MnAl [Pm-3m], Pt substituting for Mn, 12.5% Pt by PBEsol → N(E) within ~0.4 eV of E_F 0.903 states/eV per atom, spin polarisation near the Fermi level -72.05 %, M_tot per cell 12.02 μ_B, largest atomic spin magnetic moment 1.791 μ_B
MgHfPtZn [F-43m] by PBEsol → bulk modulus 134 GPa